First-principles data

## tetragonal polymorph of ZrO<sub>2</sub> (P42/nmc) with 12.5% of its cation sites taken by In and 12.5% by Nb, fully relaxed Zr<sub>24</sub>In<sub>4</sub>Nb<sub>4</sub>O<sub>64</sub> supercell, one special quasi-random structure
r2SCAN+rVV10 results
remark: not checked against measurements
smallest pseudocubic lattice constant: 5.079 Å
length of the middle pseudocubic axis: 5.082 Å
long-axis lattice parameter of the pseudocubic cell: 5.242 Å

## gas-phase reaction RhCp(CO)2 → RhCp(CO) + CO
ωB97M(2)//PBE0-D3(BJ) results
remark: not checked against measurements; a ground state's spin is unsure
bond dissociation enthalpy, ΔH_298: 235.4 kJ mol⁻¹

## pristine α-Al<sub>2</sub>O<sub>3</sub>(0001), ordered monolayer of the carboxylic acid C7H6O2 (R-COOH → RCOO* + H*, R = phenyl, H* on a surface anion), grafting density 2.56 molecules/nm², 1 per simulation cell
rev-vdW-DF2 results
remark: this kind of calculation missed its lab check
d<sub>SAM</sub> (top uncoated-surface atom to top adsorbate atom, excl. H): 4.1 Å

## a-In–Ga–Zn–O with cation ratio In:Ga:Zn = 2:1:3, Zn atom (neighbours O at 1.91, 1.95 and 2.09 Å; H at 1.67 Å; nearest metal Zn at 2.91 Å; 1.67 Å from the defect) at interstitial H (charge -1; as H on metal; nearest metals Zn at 1.7 Å, In at 2.0 Å, Zn at 3.0 Å, In at 3.0 Å and Zn at 3.5 Å)
LAK ΔSCF on r2SCAN geometries results
remark: not checked against measurements; a learned potential made the glass; usually not the lowest form at this charge; without the cell's charged background, about 0.2 eV higher per unit of positive charge
Zn 2p core-level binding energy shift relative to the Zn average in the defect-free film: -0.39 eV

## NH<sub>2</sub>/NH-terminated amorphous Si<sub>3</sub>N<sub>4</sub> (4.3 NH<sub>2</sub>/nm², 4.3 NH/nm²), reaction N-H* + Mo(NtBu)2(NMe2)2 → N-Mo(NtBu)2(NMe2)* + HNMe2 (Mo(NtBu)2(NMe2)2 = bis(tert-butylimido)bis(dimethylamido)molybdenum) at a full inhibitor layer of acetic acid (bound by AcOH + NH2* → C2H3O2* + NH3; 4.3 per nm²), slab cell with a surface area of 1.16 nm²
r2SCAN+rVV10 results
remark: not checked against measurements; an unconfirmed saddle; its edge-sharing tetrahedra may be unusually reactive; one patch of a glass that a learned potential made; the slab has a lower form
transition-state energy relative to the separated reactants: 1.22 eV
TS energy on the inhibited surface relative to that on the uninhibited surface, each at its best site: 1.64 eV

## the aqueous cleavage of the Ge-H bond of Ge(GeH3)F2-H (a cluster model of germanium) by F⁻, 3 further explicit waters, etchant at 1 mol/L, associative path
PBE0-D3(BJ)/SMD//B3LYP-D4 results
remark: this method missed its lab check; the change with temperature is unreliable; ωB97M-V's barriers for Ge and SiGe are far above those from measured etch rates
common logarithm of the transition-state theory (TST) rate per bond per second in 1 molar etchant at 80 °C: -8.9

## amorphous-phase Si<sub>2</sub>N<sub>2</sub>O, reaction Si-N + H2O → Si-OH + H-N of one molecule with one Si-N bond, lowest value found among bonds of this type
rev-vdW-DF2 on r2SCAN+rVV10 geometries results
remark: the same calculation in r2SCAN+rVV10 missed its lab check on reaction energies; a learned potential made the glass
Δ<sub>r</sub>E relative to the infinitely separated molecule and glass, negative if exoergic: -1.60 eV

## Pnma Ru2Si(010) with a flat, clean surface, primitive surface cell
DFT-r2SCAN results
change in the topmost interlayer distance, relative to its unrelaxed value: -1.5 %

## CuCl<sub>2</sub> bulk in C2/m, etch reaction CuCl2(s) + THF(g) → CuCl2(THF)(g)
rev-vdW-DF2//r2SCAN+rVV10 results
remark: only r2SCAN+rVV10 has a lab check's verdict
overall reaction energy per atom removed: 0.88 eV

## germanium, substitutional rhodium (Rh<sub>Ge</sub>)
G0W0@r2SCAN + r2SCAN relaxation energies results
remark: an unsure finite-size correction; spin-orbit coupling matters here, and is left out; less sure for a partly filled d or f shell; a charge may not be stable; not converged with the cell's size; not checked against measurements
(0/+) level relative to the valence band maximum: 0.15 eV

## isolated neutral Sr–Mo diatomic system, spin treatment: unrestricted, state: lowest found
scalar-relativistic MP2 results
remark: less sure, as one determinant describes the pair poorly; unlike r2SCAN's
excess of α over β electrons at an interatomic distance of 2.4 Å: 6

## gaseous P(CF3)3, name: tris(trifluoromethyl)phosphine
ωB97M-V//ωB97X-D3(BJ) results
r<sub>rms</sub> of the extra electron's orbital in the relaxed anion: 1.8 Å

## isolated neutral Sb–Hf diatomic system, lowest-energy state found, zero impact parameter, as a function of c.m. collision energy
scalar-relativistic ωB97M-V results
remark: not checked against measurements; lacks spin-orbit coupling, which matters here
closest-approach distance at 1 eV: 2.050 Å
closest-approach distance at 3 eV: 1.963 Å
closest-approach distance at 10 eV: 1.785 Å
closest-approach distance at 30 eV: 1.545 Å
closest-approach distance at 100 eV: 1.249 Å

## BF<sub>3</sub> on F-terminated monoclinic HfO<sub>2</sub>(-111), 18.3 F per nm², molecular adsorbate, areal density 0.76 nm⁻²
r2SCAN+rVV10 results
remark: the surface is metastable, as it has a lower form; a bond of the surface opens
net charge of the adsorbed species by Bader partitioning: 0.02 e
vacuum level shift upon adsorption: 0.47 eV

## ZnO (wurtzite), Cd content 25% of cation sites, σ = 0, monodomain, single SQS configuration, Zn<sub>36</sub>Cd<sub>12</sub>O<sub>48</sub>
DFT (LDA) results
remark: not checked against measurements; the gap is narrow, which makes responses unsure
piezoelectric constant e<sub>33</sub>: 1.44 C m⁻²
piezoelectric constant e<sub>31</sub>: -0.70 C m⁻²
piezoelectric constant e<sub>15</sub>: -0.56 C m⁻²
e31,f: -1.55 C m⁻²

## Si(100)-(2×1), with one F on each dimer atom, O atom (in OH; bonded to H, and to Si of the surface; accepting an H bond from O) of reacted H2O2 (split into 2 × OH (on Si)), coverage 0.85 per nm²
PBEsol ΔSCF on r2SCAN+rVV10 geometries results
remark: other products may be lower
O 1s XPS peak position on a binding-energy scale zeroed at the adsorbate-free surface's vacuum level and calibrated with one measured line: 539.19 eV

## gas-phase dissociative ionization e⁻ + SbHMe2 → SbHMe⁺ + CH3 + 2 e⁻
B2GP-PLYP-D3(BJ)//ωB97X-D3(BJ) results
remark: not checked against measurements
0 K thermochemical threshold energy: 10.38 eV

## electron ionization of gaseous HfF<sub>3</sub>(NH<sub>3</sub>) with neutral loss of HfF<sub>3</sub> to leave NH<sub>3</sub>⁺ and 2 free electrons
PBE0-D3(BJ)//ωB97X-D3(BJ) results
remark: not checked against measurements
0 K thermochemical threshold energy: 10.90 eV

## a-In–Ga–Zn–O with cation ratio In:Ga:Zn = 3:2:1, Ga atom (bonded to 5 O at 1.86 to 2.24 Å), quenched structure 2, no defects
LAK on r2SCAN geometries results
remark: such values missed their lab check; a learned potential made the glass
⁷¹Ga NMR quadrupolar coupling parameter C_Q: 11.2 MHz

## Hf<sub>0.5</sub>Zr<sub>0.5</sub>O<sub>2</sub> (polar orthorhombic Pca2₁) doped with Mg on 3.12% of the cation sublattice and charge-balanced by vacancies on 1.56% of O sites, (111)-oriented film at -2% epitaxial strain, biaxial, one Zr<sub>16</sub>Hf<sub>15</sub>MgO<sub>63</sub> special quasirandom structure, uniform switching through the t-phase
HSE06 on r2SCAN+rVV10 geometries results
remark: not checked against measurements; the tetragonal structure is distorted
polarisation switching barrier: 36.2 meV per formula unit

## amorphous SiO2 with 4.1 OH per nm², reaction O-H* + Ru(EtCp)(dmpd) → O-Ru(EtCp)* + Hdmpd (Ru(EtCp)(dmpd) = (2,4-dimethylpentadienyl)(ethylcyclopentadienyl)ruthenium) at a full inhibitor layer of trimethoxy(propyl)silane (bound by Si(nPr)(OMe)3 + H* → SiC5H13O2* + CH4O; 2.8 per nm²), less one molecule per cell,, 1.45 nm² cell, gas at 10 Pa
transition-state theory on HSE06-D3(BJ)//r2SCAN+rVV10 results
remark: not checked against measurements; one patch of a glass that a learned potential made; the slab has a lower form; with estimated vibrations
common logarithm of the net per-site reaction rate in s⁻¹ at 150 °C, competition from other reactions ignored: -11.4
common logarithm of the net per-site reaction rate in s⁻¹ at 250 °C, competition from other reactions ignored: -8.2
common logarithm of the net per-site reaction rate in s⁻¹ at 350 °C, competition from other reactions ignored: -6.1

## adsorbed N<sub>2</sub> on Pt(111)
RPBE//rev-vdW-DF2 results
remark: the same calculation in rev-vdW-DF2 missed its lab check
binding energy to the surface (negative if bound): 0.15 eV
formation energy with NH<sub>3</sub>(g) and H<sub>2</sub>(g) as reference states: 1.76 eV

## gas-phase dissociative ionization e⁻ + Ru(CO)(PMe3) → Ru(CO)⁺ + PMe3 + 2 e⁻
ωB97M-V//ωB97X-D3(BJ) results
remark: not checked against measurements; far from the other functionals; a ground state's spin is unsure
0 K thermochemical threshold energy: 8.96 eV

## amorphous In-Ga-O with In:Ga = 1:5, Ga atom (neighbours O at 1.84, 1.89, 1.91 and 1.93 Å; nearest metal Ga at 3.13 Å; 4.45 Å from the defect) at an O vacancy (charge +1; the missing O was bonded to 2 In and 2 Ga; nearest metals Ga at 2.1 Å, In at 2.2 Å, In at 2.2 Å, Ga at 2.6 Å and Ga at 3.1 Å)
LAK on r2SCAN geometries results
remark: not checked against measurements; a learned potential made the glass; the isotropic part lacks core polarization; this form is never the stable one in HSE06
isotropic hyperfine parameter for ⁶⁹Ga: 119 MHz
smallest-magnitude principal value of the ⁶⁹Ga hyperfine tensor: 115 MHz
principal ⁶⁹Ga hyperfine coupling constant of intermediate magnitude: 115 MHz
gallium-69 principal hyperfine parameter A of largest magnitude: 127 MHz